Calculated properties

| Crystal | Space group | Case | Theory | Remark | Effective mass of electrons [m₀] |
|---|---|---|---|---|---|
| K3TaO8 | I-42m, No. 121 | (001)-plane biaxial strain: -0.75% | r²SCAN | - | 1.50 |
| ordered Sn0.5Ge0.5C | Cm, No. 8 | - | r²SCAN | - | 0.18 |
| CdHgZn2S4 | P3m1, No. 156 | - | PBE+D3 | - | 0.12 |
| SnPSe3 | P2_1/c, No. 14 | uniaxial strain ε = -1% along [100] | GGA-PBE | doubtful: the k-points may have missed a band edge, or a crossing of bands | 0.63 |